Compound & System & Functional & Remark & Result \\
\hline
α-Ga₂O₃ (R-3c) with Ce/(Ce+Ga) = 6.25% (2.6×10²¹ cm⁻³) & periodic array of neutral dopants, at the undoped r2SCAN lattice, no spin-orbit coupling & LAK on r2SCAN geometries & not checked against measurements; dopant states pin the Fermi level, so the carrier count is an estimate & doping-induced shift of the lowest majority-spin CBM sublevel 0.243 eV; spectral weight of the lowest-energy component of the split conduction band edge Ec for majority-spin electrons 77 %; ΔE on doping (2nd-lowest sublevel of the split CB edge, majority spin) 0.457 eV; SW of the second-lowest conduction-band-edge sublevel, majority spin 9 % \\
ZnO:As (P6₃mc) with [As] = 5.9×10²⁰ cm⁻³ (1.39% of Zn sites) & periodic array of neutral dopants, at the undoped r2SCAN lattice, site symmetry m, no spin-orbit coupling & r²SCAN & not checked against measurements; another form is close in energy, and other methods may prefer it & shift with doping of the lowest-lying state of the split conduction band minimum (CBM) -0.988 eV; unfolding weight of the lowest-energy CBM sublevel 14 %; energy of the second-lowest split conduction-band-edge level in the doped crystal relative to the undoped edge 0.154 eV; CB-edge spectral weight in the 2nd-lowest split level 84 % \\
R3m InGaZnO₄ with 11.1% of the In atoms replaced by Pb (1.4×10²¹ cm⁻³) & crystal with Ga and Zn in separate layers, periodic array of neutral dopants, at the undoped r2SCAN lattice, no spin-orbit coupling & LAK on r2SCAN geometries & not checked against measurements; its carriers are neither clearly free nor bound; the conduction band edge is ill-defined & doping-induced shift of the lowest majority-spin CBM sublevel -0.955 eV; spectral weight of the lowest-energy component of the split conduction band edge Ec for majority-spin electrons 50 %; ΔE on doping (2nd-lowest sublevel of the split CB edge, majority spin) 0.674 eV; SW of the second-lowest conduction-band-edge sublevel, majority spin 49 % \\
ZnO:Ta (P6₃mc) with [Ta] = 5.9×10²⁰ cm⁻³ (1.39% of Zn sites) & periodic array of neutral dopants, at the undoped r2SCAN lattice, site symmetry 3m, no spin-orbit coupling & TASK on r2SCAN geometries & not checked against measurements; another form is close in energy, and other methods may prefer it & shift with doping of the lowest-lying state of the split conduction band minimum (CBM) -0.833 eV; unfolding weight of the lowest-energy CBM sublevel 29 %; energy of the second-lowest split conduction-band-edge level in the doped crystal relative to the undoped edge 0.359 eV; CB-edge spectral weight in the 2nd-lowest split level 66 % \\
InAlP₂ (P-4m2) with 1.56% Se substitution for P (3.4×10²⁰ cm⁻³) & ordered alloy, periodic array of neutral dopants, at the undoped r2SCAN lattice, no spin-orbit coupling & r²SCAN & not checked against measurements & shift with doping of the lowest-lying state of the split conduction band minimum (CBM) -0.088 eV; unfolding weight of the lowest-energy CBM sublevel 44 %; energy of the second-lowest split conduction-band-edge level in the doped crystal relative to the undoped edge 0.008 eV; CB-edge spectral weight in the 2nd-lowest split level 50 % \\
cadmium-doped 4H-SiC (P6_3mc) containing 3.0×10²¹ cm⁻³ of substitutional Cd_C (6.25% of that sublattice) & periodic array of neutral dopants, site beside 4 Si (hexagonal), at the undoped r2SCAN lattice, site symmetry 3m, no spin-orbit coupling & r²SCAN & not checked against measurements; the structure may be peculiar to so small a cell; another form is close in energy, and other methods may prefer it; the conduction band edge is ill-defined & shift with doping of the lowest-lying state of the split conduction band minimum (CBM) -2.379 eV; unfolding weight of the lowest-energy CBM sublevel 14 %; energy of the second-lowest split conduction-band-edge level in the doped crystal relative to the undoped edge 0.345 eV; CB-edge spectral weight in the 2nd-lowest split level 50 %; dopant-induced energy shift of the third-lowest level arising from conduction-band-edge splitting 0.427 eV; spectral weight of the third-lowest level into which the conduction band edge splits 19 % \\
InAs (F-43m) with N on 6.25% of the As sites (1.1×10²¹ cm⁻³) & periodic array of neutral dopants, at the undoped r2SCAN+rVV10 lattice, no spin-orbit coupling & LAK on r2SCAN geometries & not checked against measurements & shift with doping of the lowest-lying state of the split conduction band minimum (CBM) -0.558 eV; unfolding weight of the lowest-energy CBM sublevel 81 %; energy of the second-lowest split conduction-band-edge level in the doped crystal relative to the undoped edge 1.543 eV; CB-edge spectral weight in the 2nd-lowest split level 11 % \\
BAs (F-43m) with C on 6.25% of the B sites (2.3×10²¹ cm⁻³) & periodic array of neutral dopants, at the undoped r2SCAN lattice, no spin-orbit coupling & LAK on r2SCAN geometries & not checked against measurements & shift with doping of the lowest-lying state of the split conduction band minimum (CBM) -0.233 eV; unfolding weight of the lowest-energy CBM sublevel 84 %; energy of the second-lowest split conduction-band-edge level in the doped crystal relative to the undoped edge 0.616 eV; CB-edge spectral weight in the 2nd-lowest split level 14 % \\